Computed values

- In2Ga5P2As5 in Imm2, neutral P-on-As antisite (site 4 of 5), 28-atom cell, from the pure elements: r2SCAN E<sub>f</sub> -0.06 eV